Simulation summary

| Formula | Symmetry | Method | Result |
|---|---|---|---|
| terbium palladium antimonide (TbPdSb) | No. 194 | r2SCAN | g(E_F) 0.30 per eV per atom |
| CdHgSSe | No. 160 | r2SCAN+rVV10 | electric field gradient (EFG) V_zz at cadmium nuclei 1.88 ×10²¹ V/m²; EFG asymmetry (Cd) 0.00; electric field gradient (EFG) V_zz at selenium nuclei -2.51 ×10²¹ V/m²; EFG asymmetry (Se) 0.00; electric field gradient (EFG) V_zz at sulfur nuclei 1.54 ×10²¹ V/m²; EFG asymmetry (S) 0.00 |
| HfRb₂S₂Se | No. 63 | r2SCAN+rVV10 | electron mass parallel to the c-axis 0.27 m_e; electron effective mass along [100] 2.1 m_e; b-axis electron effective mass 7.6 m_e |
| Sc6RhAl5 | Cmmm | r2SCAN | ħω_p 2.19 eV; square root of the mean-square Fermi velocity 3.11 ×10⁵ m/s; product of electrical resistivity ρ and carrier mean free path λ 33.6 ×10⁻¹⁶ Ω m²; minimum plasma frequency 1.97 eV; maximum Drude plasma frequency 2.30 eV; electrical resistivity times electron mean free path (ρ·λ) for transport along the best axis 29.7 ×10⁻¹⁶ Ω m² |